Simulation summary

With HISS, we obtain for the (11-20) surface plane of Li<sub>2</sub>BaSrSb<sub>2</sub> in P-3m1 (d<sub>slab</sub> = 9.7 Å) an ionization potential (IP) of 3.76 eV.
Calculations on EuCu2Si2 in I4/mmm with OFR2 (remark: doubtful: it includes the strain energy of another functional's geometry) yield a formation enthalpy of -0.51 eV/atom.
With r2SCAN, we obtain for Bi substituting for Sc (next to 3 Ge, 10 Sc and 2 Te) in Sc10Ge3Te3 in P-62m (1 in 20) a density of states within about 0.4 eV of the Fermi energy of 0.755 states/eV per atom.
Calculations on HfTaS₂Se₂ in No. 10 with r2SCAN+D3(BJ) yield an average volume per atom of 22.1 A^3/atom.
Calculations on MgNi<sub>2</sub> in Fd-3m with LDA yield a density of states within about 0.4 eV of the Fermi energy of 0.862 states/eV per atom.
With rev-vdW-DF2, we obtain for the (11-20) surface plane of Rb<sub>2</sub>KAt<sub>3</sub> in P-3m1 (d<sub>slab</sub> = 7.8 Å) (remark: doubtful: it includes the strain energy of another functional's geometry) a surface formation energy of 0.23 J/m2.
With HISS+SOC, we obtain for the (010) surface plane of double perovskite Sr<sub>2</sub>YSbO<sub>6</sub> (d<sub>slab</sub> = 8.8 Å) a calculated min. direct gap of 4.603 eV.
Calculations on Sc8As2Se5S in Immm with PET-OMAD-S (machine-learned potential) yield a polycrystalline shear modulus in the Voigt-Reuss-Hill approximation of 47.87 GPa, a Young's modulus (Voigt–Reuss–Hill average) of 122.5 GPa, a highest phonon frequency at q = 0 for the cell used in the calculation of 269.1 1/cm, a ΔH<sub>mix</sub> relative to Sc<sub>4</sub>AsSe<sub>3</sub> (Cmmm) and Sc<sub>4</sub>AsS<sub>3</sub> (Cmmm) of 8.882 meV per atom, a Hill-averaged Poisson ratio of 0.280 and a polycrystalline P-wave velocity of 5.585 km/s.
Calculations on Zn<sub>3</sub>Cd<sub>2</sub>S<sub>4</sub>Se in P1 with Stillinger-Weber (force field) yield a transverse elastic wave velocity in the polycrystal of 2.753 km/s and a Debye temperature from elastic wave velocities of 324.4 K.
With r2SCAN, we obtain for Si<sub>Al</sub> (site 2 of 3) in Ga<sub>2</sub>Al<sub>3</sub>N<sub>2</sub>P<sub>3</sub> in P1 (sublattice concentration 1/9) a unit cell dimension a of 3.544 Å, a unit-cell parameter b of 4.883 Å, a unit cell dimension c of 9.594 Å, a ⟨d<sub>NN</sub>⟩ at the dopant site of 1.796 Å and an atomic volume change ΔΩ/Ω<sub>0</sub> of -1.076 %.
Calculations on the (100) surface plane of Rb<sub>2</sub>HgGeSe<sub>4</sub> in I-4 (d<sub>slab</sub> = 15.5 Å) with N12-SX yield a calculated min. direct gap of 2.202 eV.
With LDA, we obtain for Ba<sub>3</sub>Hf<sub>3</sub>AsP<sub>5</sub> in Cm (remark: doubtful: it includes the strain energy of another functional's geometry) a formation enthalpy of -1.14 eV/atom.